With PBE0-D3(BJ)/SMD//B3LYP-D4, we obtain for H$_3$O⁺-promoted acid hydrolysis of the Si–N bond at the SiF$_2$-NH unit of the silicon nitride model ring SiF$_2$NH(SiH$_2$NH) in water (3 extra explicit H2O, [etchant] = 1 M, direct route, no adduct) (remark: this method missed its lab check; rough, as its top isn't a saddle; ωB97M-V's Si-N barriers are far below those from measured etch rates) a Gibbs energy barrier at 25 °C (largest rise from the reactants or any minimum reached first) of 40.3 kJ/mol and a log10 of the Eyring rate per bond in s⁻¹ (25 °C, 1 mol/L of etchant) of 5.7.

With PBE0-D3(BJ)/SMD//B3LYP-D4, we obtain for the water-phase oxidation of Si-H in the SiGe model cluster SiH$_2$(GeH$_3$)-H by H$_2$O$_2$ with HF (microsolvated with 3 more H2O, 1 mol/L etchant, pre-formed etchant complex, alternative route, oxidation in a single step) (remark: this method missed its lab check) a Gibbs energy barrier at 25 °C (largest rise from the reactants or any minimum reached first) of 138.7 kJ/mol.